Calculated properties

Task: estimate the HSE result for a neutral O interstitial in Mg2Cd4S3Se3 (space group P3m1) (36-atom cell, from the pure elements).
Answer: E_f -0.3 eV